{"compound": "one Sb atom on free-standing monolayer 1H-WS2 with two neighbouring empty S columns", "system": "at the transition state for passing through", "method": "r2SCAN+rVV10", "out-of-plane distance from the centre plane of the sheet [Å]": 0.00, "QB(Sb) [e]": -0.29, "Hirshfeld moment on Sb [μB]": 0.07, "net spin magnetization [μB]": 1, "shortest antimony–tungsten distance [Å]": 2.43, "E_def of the sheet [eV]": 4.92}
{"compound": "amorphous SiO2 with 4.1 OH per nm²", "system": "Hf atom (in C9H24HfN3; bonded to 3 N, and to O of the surface) of the adsorbed product of the step O-H* + Hf(NEtMe)4 → O-Hf(NEtMe)3* + HNEtMe, coverage 0.69 per nm²", "method": "HSE06 ΔSCF on r2SCAN+rVV10 geometries", "remark": "not checked against measurements; one small patch, and a learned potential made the glass; the surface is metastable, as it has a lower form; the product may have lower forms; less sure for a transition metal in a compound", "Hf 4f7/2 core-level shift with respect to Hf bound to 4 N in gas-phase TEMAH [eV]": 1.07}
{"compound": "amorphous WO3 with 4.1 OH per nm² (a model of tungsten's native oxide)", "system": "reaction O-H* + Ru(EtCp)2 → O-Ru(EtCp)* + EtCpH (Ru(EtCp)2 = bis(ethylcyclopentadienyl)ruthenium), 1.46 nm² cell, gas at 10 Pa", "method": "transition-state theory on optB88-vdW//r2SCAN+rVV10", "remark": "r2SCAN+rVV10 missed its lab check on sticking probabilities; a lower path may exist; one patch of a glass that a learned potential made", "Arrhenius Ea of the reaction from the adsorbed state at 250 °C [eV]": 0.95, "log10 of the surface reaction rate constant relative to the adsorbed state, k in s⁻¹, T = 250 °C": 3.7, "log10 of the reverse rate constant in s⁻¹ at 250 °C": 11.0, "log10 of the reactive sticking probability at 250 °C": -5.6}
{"compound": "amorphous phase of Al2SiO5", "system": "one Ar atom, at one cell's limiting aperture, a ring window of 5 Al, 2 Si and 7 O atoms, centered 1.48 Å from the closest atom of the undeformed glass, nearest contact Ar–O 2.46 Å", "method": "r2SCAN on r2SCAN+rVV10 geometries", "remark": "not checked against measurements; a learned potential made the glass; bonds of the glass change", "permeation barrier (highest point on the lowest-barrier path through the glass, relative to the free gas) [eV]": 2.80}
{"compound": "amorphous In-Ga-Zn-O (In:Ga:Zn = 1:2:1)", "system": "O atom (bonded to 2 Ga and 2 Zn at 1.81 to 2.32 Å), no defects, quench #2", "method": "r2SCAN meta-GGA", "remark": "such values missed their lab check; a learned potential made the glass", "¹⁷O quadrupolar coupling constant C_Q [MHz]": 4.01, "η (EFG)": 0.71}
{"compound": "aqueous cleavage of the Hf-O bond of Hf(OH)3-OY(OH)2(H2O) (a cluster model of doped or mixed HfO2) by F⁻", "system": "plus 3 explicit H2O, etchant conc. 1 M, route beginning with attachment of the incoming group to the metal", "method": "LC-ωPBE-D3(BJ)/SMD//B3LYP-D4", "remark": "this method missed its lab check; the change with temperature is unreliable; the metal has fewer neighbors than in many solids, so may react far more easily than its film; the metal may hold too few waters; ωB97M-V's barriers on metals are below measured ones; forms with a further bridge, which can be much lower, were left out", "lg(k/s⁻¹) per bond from Eyring theory at 80 °C and c(etchant) = 1 mol/L": 4.2}
{"compound": "surface-bound SiBr on (210)-oriented TiSi (silicon termination, axial lengths b < c < a)", "method": "RPBE//rev-vdW-DF2", "remark": "the same calculation in rev-vdW-DF2 missed its lab check; some starts fell apart, so it may be short-lived", "formation energy taking SiH4(g), HBr(g) and H2(g) as reference states [eV]": -0.62}
{"compound": "AlH2(CH3)(ads) on RuAl(100) with Al termination", "method": "detailed balance with unit sticking on r2SCAN+rVV10//rev-vdW-DF2", "remark": "the same calculation in rev-vdW-DF2 missed its lab check on binding energies", "log10 of the desorption rate constant in s⁻¹ at 200 °C": -9.6, "log10 of the desorption rate constant in s⁻¹ at 300 °C": -4.8, "log10 of the desorption rate constant in s⁻¹ at 400 °C": -1.5}
{"compound": "amorphous In-Ga-Zn-O (In:Ga:Zn = 3:2:1)", "system": "In atom (bonded to 5 O at 2.03 to 2.34 Å), no defects, quench #1", "method": "r2SCAN meta-GGA", "remark": "such values missed their lab check, which had only other elements; a learned potential made the glass", "¹¹⁵In C_Q [MHz]": 179, "η (EFG)": 0.30}
{"compound": "isolated Co⁰–Sn⁰ atom pair", "system": "lowest electronic state found, relative to the separated-atom limit", "method": "scalar-relativistic MP2", "remark": "not checked against measurements; less sure, as one determinant describes the pair poorly", "interaction energy ΔE_int at 1.2 Å [eV]": 63.19, "interaction energy ΔE_int at 2 Å [eV]": 0.963, "interaction energy ΔE_int at 2.2 Å [eV]": -1.182}
{"compound": "pristine Ru(0001)", "system": "I atom (in I3Ti; bonded to Ti, and to 3 Ru of the surface; one of 3 alike) of reacted TiI4 (split into I3Ti (on Ru) and I (on Ru)), at a coverage of 0.99/nm²", "method": "PBEsol ΔSCF on r2SCAN+rVV10 geometries", "remark": "its lab check passed, but had no case like this; other products may be lower", "Fermi-referenced I 3d5/2 XPS binding energy calibrated to a single measured peak [eV]": 620.33}
{"compound": "2H-MoTe2", "system": "C_{Te} defect", "method": "r2SCAN+rVV10 with HSE06 band edges", "remark": "a further charge may be stable", "upper limit of the stable charge-state range [e]": 0.00, "lowest stable net charge [e]": -1}